Relaxed structures from a DFT study of Sn on Ga's site at the perfect screw dislocation in GaAs (F-43m)

They can include metastable forms and reference structures, such as a clean host or a free molecule. Learned potentials proposed many of the starting structures, and made any amorphous part.

The defect in the dipole's cell (As288Ga287Sn, charge -1), relaxed in r2SCAN:
576
Lattice="21.2493 -19.6576 2.0034 20.655 19.6576 -2.0062 0 0 16.0337" pbc="T T T"
Ga 30.107 10.241 -0.963
Ga 13.84 6.892 -0.679
As 13.843 9.345 -0.747
As 27.771 9.491 -0.746
As 25.46 6.192 -0.563
Ga 16.158 10.177 -0.596
Ga 23.127 10.261 -0.563
As 16.156 12.63 -0.555
Ga 25.431 13.561 -0.585
As 18.513 6.121 -0.504
Ga 20.824 6.963 -0.486
As 20.814 9.418 -0.525
As 23.118 12.718 -0.5
Ga 18.464 13.474 -0.468
Ga 18.541 3.669 -0.362
As 18.441 15.926 -0.315
Ga 20.737 16.783 -0.286
Ga 40.729 0.396 0.04
As 20.656 19.231 -0.012
Ga 5.791 0.485 0.119
Ga 14.122 -2.953 0.381
Ga 28 -2.848 0.45
As 5.688 2.925 0.389
Ga 35.973 3.597 0.45
As 33.658 2.731 0.619
Ga 8.003 3.7 0.62
As 11.854 -3.879 0.695
As 8.01 6.165 0.731
As 30.406 -6.963 0.822
Ga 11.812 -6.294 0.777
Ga 31.291 6.954 0.915
As 10.337 9.406 0.977
As 31.292 9.413 0.989
As 9.461 -6.962 1.126
Ga 10.33 6.947 1.059
Ga 32.732 -6.2 1.159
As 32.74 -3.749 1.182
As 28.937 6.272 1.211
Ga 12.667 10.188 1.21
As 12.726 2.786 1.328
Ga 28.941 3.852 1.285
Ga 26.615 10.288 1.305
As 15.019 6.091 1.371
As 17.327 9.377 1.427
As 24.298 9.456 1.427
As 26.617 12.748 1.373
Ga 14.978 13.456 1.431
Ga 7.042 -2.765 1.534
Ga 15.031 3.634 1.518
As 21.992 6.156 1.527
Ga 17.334 6.923 1.475
Ga 24.303 7 1.453
Ga 19.639 10.217 1.478
As 19.627 12.671 1.532
Ga 21.935 13.515 1.528
As 4.742 -3.637 1.593
Ga 35.039 -2.935 1.576
As 26.659 2.908 1.562
As 10.71 -0.566 1.66
As 19.712 2.849 1.68
Ga 22.015 3.7 1.666
As 21.901 15.967 1.689
Ga 26.573 0.439 1.847
Ga 12.944 0.371 1.915
As 17.498 -0.454 2.023
As 34.876 -0.503 1.959
As 24.313 -0.402 1.957
Ga 2.277 0.438 2.015
Ga 19.79 0.402 1.971
Ga 37.197 0.351 2.025
As 6.959 -0.33 2.102
As 20.003 -16.811 2.308
Ga 22.305 -15.956 2.316
As 22.196 -3.694 2.279
Ga 17.57 -2.906 2.272
Ga 24.501 -2.842 2.314
As 22.28 -13.502 2.449
As 19.921 -6.991 2.439
Ga 22.231 -6.147 2.44
As 15.269 -3.753 2.403
As 37.152 2.797 2.408
Ga 4.531 3.733 2.41
Ga 17.621 -12.75 2.499
Ga 24.591 -12.664 2.518
As 17.618 -10.29 2.547
As 24.589 -10.208 2.543
Ga 19.931 -9.448 2.493
Ga 15.28 -6.207 2.541
As 15.305 -13.59 2.601
As 26.905 -6.915 2.591
As 29.271 -3.649 2.551
Ga 10.612 -2.911 2.615
Sn 30.116 0.543 2.593
Ga 26.902 -9.365 2.671
As 9.175 3.016 2.721
Ga 12.967 -9.478 2.767
As 12.97 -7.027 2.777
Ga 29.235 -6.102 2.761
Ga 32.508 3.648 2.769
As 32.484 6.111 2.85
Ga 30.115 10.243 3.049
Ga 31.61 -2.881 3.147
Ga 9.076 0.611 3.07
As 11.523 6.113 3.132
As 33.913 -7.021 3.202
Ga 8.29 -6.097 3.196
As 30.143 3.071 3.243
Ga 11.523 3.646 3.226
Ga 13.842 6.922 3.331
Ga 27.788 7.003 3.286
As 13.834 9.381 3.262
As 27.786 9.462 3.277
As 8.316 -3.626 3.368
As 25.472 6.183 3.448
Ga 16.153 10.195 3.411
Ga 23.122 10.254 3.446
Ga 25.426 13.554 3.415
As 18.505 6.111 3.502
Ga 20.817 6.957 3.52
As 20.809 9.412 3.48
As 16.144 12.648 3.45
As 23.114 12.71 3.505
Ga 18.454 13.486 3.541
As 36.211 -3.752 3.582
As 16.218 2.809 3.581
Ga 18.53 3.656 3.647
Ga 25.499 3.726 3.564
Ga 38.509 -2.908 3.704
Ga 3.543 -2.831 3.655
As 23.193 2.885 3.685
As 18.423 15.94 3.693
Ga 20.722 16.791 3.725
As 27.866 -0.355 3.814
As 38.433 -0.459 3.976
As 3.386 -0.393 3.999
As 20.967 -0.424 3.994
Ga 16.26 0.371 3.964
Ga 23.25 0.435 3.965
Ga 40.725 0.397 4.019
As 20.634 19.24 4.004
As 13.932 -0.483 4.067
Ga 33.762 0.266 4.108
Ga 5.652 0.443 4.08
As 31.551 -0.733 4.239
As 23.478 -16.77 4.296
Ga 18.807 -16.009 4.342
As 18.739 -3.728 4.289
Ga 21.04 -2.874 4.256
Ga 18.762 -6.182 4.438
As 25.714 -3.636 4.372
Ga 14.077 -2.927 4.388
Ga 28.043 -2.791 4.423
As 5.709 2.911 4.397
As 18.793 -13.55 4.483
As 25.762 -13.471 4.528
Ga 21.106 -12.702 4.462
As 21.103 -10.244 4.499
Ga 23.419 -9.4 4.531
As 16.454 -7.023 4.53
As 23.414 -6.942 4.468
Ga 35.945 3.595 4.481
Ga 16.458 -9.478 4.569
Ga 25.732 -6.095 4.553
Ga 14.151 -12.762 4.656
Ga 28.076 -12.646 4.696
As 14.148 -10.31 4.72
As 28.08 -10.194 4.698
As 11.744 -3.663 4.681
As 33.644 2.725 4.674
Ga 7.997 3.839 4.679
As 30.419 -6.947 4.835
Ga 11.76 -6.149 4.778
As 7.989 6.261 4.753
Ga 30.406 -9.4 4.926
Ga 31.293 6.926 4.931
As 10.341 9.424 4.984
As 31.29 9.392 4.995
As 9.452 -6.949 5.142
Ga 10.334 6.967 5.063
Ga 32.763 -6.22 5.196
As 32.766 -3.806 5.229
As 28.971 6.141 5.243
Ga 12.667 10.202 5.242
Ga 26.606 10.289 5.303
As 12.719 2.735 5.364
Ga 28.976 3.665 5.413
As 15.013 6.073 5.373
As 17.325 9.375 5.427
As 24.295 9.446 5.432
As 26.601 12.741 5.379
Ga 7.059 -2.807 5.507
Ga 15.027 3.61 5.531
As 21.989 6.154 5.531
Ga 17.328 6.917 5.48
Ga 24.301 6.988 5.46
Ga 19.638 10.218 5.482
As 19.631 12.674 5.532
Ga 14.982 13.456 5.456
Ga 21.941 13.521 5.531
As 4.746 -3.652 5.591
Ga 35.042 -2.935 5.602
As 26.65 2.914 5.588
Ga 9.038 0.559 5.674
As 19.713 2.848 5.68
Ga 22.019 3.7 5.665
As 21.912 15.977 5.687
Ga 19.781 0.398 5.939
Ga 26.792 0.476 5.867
As 17.498 -0.464 5.964
As 35.049 -0.502 6.029
As 6.831 -0.386 6.029
As 24.468 -0.381 5.978
Ga 37.302 0.349 6.039
Ga 12.846 0.33 6.128
Ga 2.272 0.441 6.056
As 19.996 -16.812 6.309
Ga 22.299 -15.961 6.317
As 22.218 -3.682 6.292
Ga 17.561 -2.911 6.264
Ga 24.528 -2.827 6.323
Ga 22.241 -6.139 6.45
As 15.262 -3.763 6.382
As 37.176 2.797 6.413
Ga 4.527 3.733 6.39
As 22.285 -13.504 6.454
Ga 17.616 -12.748 6.514
Ga 24.597 -12.658 6.525
Ga 19.933 -9.443 6.505
As 19.928 -6.985 6.453
Ga 15.277 -6.217 6.535
As 15.303 -13.592 6.626
As 17.62 -10.286 6.561
As 24.594 -10.203 6.55
As 26.917 -6.911 6.596
As 29.272 -3.605 6.573
Ga 12.961 -9.486 6.742
Ga 26.914 -9.37 6.673
As 12.959 -7.03 6.724
As 9.169 2.873 6.652
Ga 29.241 -6.065 6.763
Ga 10.608 -3.014 6.827
Ga 32.423 3.587 6.825
As 32.461 6.072 6.872
As 10.693 -0.589 7.082
As 11.509 6.106 7.132
Ga 30.108 10.232 7.052
Ga 8.268 -6.107 7.214
Ga 31.612 -2.845 7.167
As 31.723 -0.433 7.175
Ga 11.479 3.644 7.199
As 33.915 -7.007 7.254
Ga 13.841 6.893 7.333
Ga 27.78 7.012 7.252
As 13.845 9.346 7.261
As 27.777 9.463 7.263
As 8.272 -3.65 7.405
As 30.125 2.8 7.386
Ga 16.159 10.178 7.419
Ga 23.126 10.261 7.449
Ga 25.43 13.563 7.425
As 18.512 6.121 7.507
As 25.471 6.175 7.452
Ga 20.822 6.964 7.525
As 20.813 9.419 7.486
As 16.159 12.631 7.457
As 23.117 12.718 7.512
Ga 18.465 13.476 7.548
As 36.214 -3.754 7.609
As 16.241 2.813 7.592
Ga 18.54 3.669 7.648
Ga 25.491 3.718 7.604
Ga 38.508 -2.905 7.729
Ga 3.558 -2.821 7.654
As 23.18 2.884 7.689
As 18.444 15.929 7.698
Ga 20.739 16.786 7.729
Ga 23.238 0.432 7.926
As 38.443 -0.458 8.027
As 3.484 -0.378 8.009
As 20.937 -0.421 7.979
As 27.831 -0.383 7.983
Ga 16.423 0.378 7.96
Ga 40.721 0.399 8.048
As 20.66 19.235 7.995
As 14.182 -0.506 8.05
Ga 33.785 0.285 8.114
Ga 5.786 0.486 8.132
As 23.471 -16.766 8.304
As 18.724 -3.722 8.292
Ga 21.028 -2.87 8.254
Ga 18.816 -16 8.35
Ga 18.752 -6.178 8.444
As 25.703 -3.657 8.389
Ga 14.12 -2.956 8.395
As 5.687 2.926 8.403
As 18.803 -13.544 8.49
As 25.765 -13.468 8.538
Ga 21.112 -12.7 8.466
As 21.108 -10.244 8.506
Ga 23.421 -9.402 8.539
As 16.44 -7.018 8.538
As 23.413 -6.948 8.477
Ga 28.017 -2.805 8.458
Ga 35.977 3.617 8.478
Ga 16.444 -9.477 8.578
Ga 25.729 -6.108 8.558
Ga 30.045 0.474 8.566
Ga 8.002 3.7 8.635
Ga 14.124 -12.761 8.668
Ga 28.072 -12.623 8.738
As 14.123 -10.292 8.729
As 28.081 -10.173 8.723
As 11.852 -3.882 8.71
As 33.689 2.748 8.685
As 8.01 6.165 8.745
As 30.417 -6.928 8.84
Ga 11.81 -6.298 8.792
Ga 30.413 -9.391 8.937
Ga 31.289 6.95 8.928
As 10.34 9.404 8.989
As 31.292 9.412 9.006
As 9.46 -6.969 9.14
Ga 10.331 6.944 9.073
Ga 32.733 -6.136 9.216
As 28.94 6.257 9.241
Ga 12.674 10.169 9.224
As 32.724 -3.667 9.284
As 12.726 2.784 9.341
Ga 28.963 3.83 9.312
Ga 26.614 10.288 9.305
As 15.021 6.085 9.381
As 17.33 9.373 9.439
As 24.297 9.455 9.436
As 26.615 12.749 9.38
Ga 7.04 -2.765 9.547
Ga 15.031 3.63 9.529
As 21.99 6.155 9.536
Ga 17.335 6.919 9.488
Ga 24.303 6.998 9.46
Ga 19.641 10.215 9.491
As 19.632 12.669 9.544
Ga 14.994 13.438 9.455
Ga 21.939 13.515 9.542
As 4.74 -3.635 9.604
Ga 35.046 -2.935 9.625
As 26.668 2.905 9.6
As 10.709 -0.567 9.675
As 19.707 2.849 9.689
Ga 22.009 3.699 9.672
As 21.905 15.967 9.702
Ga 12.943 0.369 9.929
Ga 26.605 0.432 9.901
As 17.494 -0.455 10.029
As 24.333 -0.397 9.99
Ga 2.28 0.441 10.027
Ga 19.785 0.401 9.968
As 35.005 -0.495 10.052
As 6.956 -0.33 10.115
Ga 37.284 0.375 10.076
As 20.004 -16.807 10.318
Ga 22.305 -15.952 10.329
As 22.196 -3.692 10.294
Ga 17.568 -2.906 10.283
Ga 24.499 -2.837 10.325
As 15.268 -3.753 10.417
As 37.186 2.819 10.424
Ga 4.532 3.733 10.425
As 22.284 -13.498 10.464
Ga 17.627 -12.74 10.517
Ga 24.595 -12.659 10.533
Ga 19.934 -9.443 10.508
As 19.923 -6.987 10.455
Ga 22.234 -6.144 10.454
As 15.317 -13.575 10.624
As 17.622 -10.282 10.564
As 24.596 -10.201 10.559
As 26.916 -6.898 10.611
Ga 15.279 -6.207 10.555
As 29.27 -3.611 10.605
Ga 10.611 -2.912 10.63
Ga 26.91 -9.353 10.688
As 9.174 3.013 10.736
Ga 12.965 -9.478 10.781
As 12.969 -7.027 10.793
Ga 29.249 -6.08 10.783
Ga 32.488 3.657 10.778
As 32.476 6.12 10.872
Ga 9.074 0.609 11.084
Ga 29.956 0.66 11.055
As 11.525 6.106 11.146
Ga 30.112 10.253 11.06
As 33.934 -7.043 11.211
Ga 8.289 -6.097 11.208
Ga 11.523 3.641 11.241
Ga 31.584 -2.901 11.327
As 30.126 3.068 11.307
Ga 13.848 6.905 11.345
Ga 27.77 7.038 11.28
As 13.844 9.358 11.272
As 27.778 9.487 11.285
As 8.315 -3.626 11.382
Ga 16.161 10.179 11.429
Ga 25.427 13.554 11.427
As 18.505 6.11 11.517
As 25.463 6.193 11.46
Ga 20.817 6.956 11.532
As 20.811 9.411 11.495
Ga 23.123 10.254 11.458
As 16.16 12.632 11.469
As 23.116 12.709 11.519
As 36.24 -3.77 11.602
As 16.216 2.809 11.596
Ga 25.478 3.737 11.572
Ga 18.467 13.476 11.559
Ga 38.534 -2.912 11.727
Ga 3.546 -2.83 11.669
As 23.174 2.892 11.696
Ga 18.527 3.655 11.659
As 18.443 15.93 11.712
Ga 20.737 16.788 11.743
As 27.854 -0.332 11.926
As 38.495 -0.461 12.012
As 3.386 -0.392 12.013
As 20.933 -0.427 11.997
Ga 16.259 0.371 11.975
Ga 23.202 0.442 11.957
Ga 40.772 0.4 12.047
As 20.655 19.236 12.035
As 13.932 -0.482 12.081
Ga 5.652 0.442 12.095
Ga 33.915 0.362 12.12
As 23.479 -16.769 12.309
As 18.732 -3.729 12.303
Ga 21.03 -2.875 12.267
As 31.662 -0.56 12.32
Ga 18.833 -15.995 12.36
As 25.69 -3.638 12.393
Ga 14.077 -2.926 12.403
Ga 27.995 -2.769 12.45
As 5.708 2.909 12.413
As 18.806 -13.539 12.499
As 25.762 -13.472 12.543
Ga 21.115 -12.695 12.478
As 21.107 -10.239 12.515
Ga 23.421 -9.398 12.547
As 16.452 -7.021 12.546
As 23.411 -6.941 12.484
Ga 18.76 -6.182 12.453
Ga 35.996 3.631 12.489
Ga 16.458 -9.475 12.585
Ga 25.727 -6.097 12.569
Ga 14.147 -12.756 12.67
Ga 28.075 -12.651 12.711
As 14.147 -10.305 12.737
As 28.079 -10.199 12.714
As 11.744 -3.66 12.696
As 33.69 2.787 12.674
Ga 7.996 3.834 12.695
Ga 11.759 -6.145 12.793
As 7.987 6.255 12.769
Ga 30.407 -9.421 12.941
As 30.417 -6.967 12.85
Ga 31.281 6.954 12.933
As 10.342 9.407 12.999
As 31.288 9.413 13.011
Ga 10.335 6.953 13.079
As 9.451 -6.941 13.157
Ga 32.771 -6.295 13.199
As 32.811 -3.876 13.254
Ga 28.921 3.785 13.337
As 28.939 6.23 13.255
Ga 12.676 10.163 13.25
Ga 26.601 10.301 13.318
As 12.72 2.735 13.382
As 15.014 6.07 13.394
As 17.329 9.369 13.449
As 24.292 9.454 13.449
As 26.6 12.751 13.396
Ga 7.061 -2.806 13.523
As 21.985 6.158 13.547
Ga 17.331 6.911 13.499
Ga 24.295 6.997 13.472
Ga 19.642 10.213 13.501
Ga 14.991 13.436 13.467
As 4.747 -3.651 13.606
Ga 35.082 -2.965 13.614
As 26.626 2.934 13.594
Ga 15.029 3.607 13.551
As 19.636 12.669 13.553
Ga 21.946 13.517 13.55
Ga 9.039 0.559 13.69
As 19.705 2.85 13.697
Ga 22.008 3.704 13.68
As 21.917 15.972 13.708
Ga 26.637 0.483 13.846
As 17.487 -0.462 13.98
As 35.132 -0.517 14.003
As 6.831 -0.386 14.046
As 24.36 -0.383 13.983
Ga 19.765 0.4 13.951
Ga 12.849 0.331 14.146
Ga 2.287 0.439 14.08
Ga 37.377 0.367 14.062
As 20.014 -16.809 14.327
Ga 22.312 -15.959 14.336
As 22.197 -3.686 14.308
Ga 17.558 -2.91 14.28
Ga 24.498 -2.826 14.337
As 15.26 -3.76 14.399
As 37.196 2.806 14.425
Ga 4.529 3.73 14.409
As 22.288 -13.504 14.472
Ga 17.631 -12.735 14.528
Ga 24.598 -12.663 14.543
Ga 19.936 -9.44 14.52
As 19.924 -6.984 14.469
Ga 22.235 -6.141 14.466
As 15.318 -13.566 14.639
As 17.624 -10.277 14.577
As 24.589 -10.209 14.567
As 26.9 -6.931 14.613
Ga 15.277 -6.213 14.552
As 29.219 -3.665 14.579
Ga 26.908 -9.387 14.69
As 12.959 -7.023 14.741
As 9.169 2.872 14.67
Ga 12.962 -9.477 14.756
Ga 29.225 -6.123 14.783
Ga 10.61 -3.012 14.844
Ga 32.457 3.642 14.79
As 31.661 -0.602 14.881
As 32.459 6.109 14.874
Ga 31.56 -3.039 15.137
As 10.695 -0.587 15.1
Ga 8.269 -6.103 15.231
Ga 11.479 3.643 15.218
As 11.508 6.104 15.152
As 33.932 -7.054 15.253
As 30.1 2.966 15.291
Ga 27.759 7.052 15.274
As 8.273 -3.646 15.423
As 36.233 -3.771 15.622
As 16.242 2.815 15.616
Ga 25.476 3.737 15.606
Ga 38.525 -2.915 15.74
Ga 3.563 -2.825 15.674
As 23.17 2.892 15.706
As 27.689 -0.429 15.9
Ga 33.801 0.309 15.932
Ga 23.188 0.44 15.948
As 3.49 -0.382 16.035
As 20.904 -0.422 16.001
Ga 16.426 0.38 15.985
Ga 29.857 0.62 15.95
As 14.185 -0.503 16.072
As 38.453 -0.47 16.057
As 23.475 -16.768 16.326
As 18.718 -3.723 16.311
Ga 21.02 -2.871 16.276
Ga 18.838 -15.995 16.368
As 25.68 -3.664 16.397
As 18.808 -13.541 16.506
Ga 21.116 -12.7 16.484
As 21.106 -10.245 16.523
As 23.406 -6.952 16.493
Ga 18.75 -6.178 16.463
As 25.763 -13.473 16.557
Ga 16.447 -9.474 16.595
Ga 23.419 -9.406 16.557
As 16.439 -7.016 16.556
Ga 25.721 -6.118 16.577
Ga 14.132 -12.748 16.68
As 14.125 -10.283 16.744
As 28.075 -10.187 16.74
Ga 28.07 -12.633 16.756
Ga 30.41 -9.418 16.953
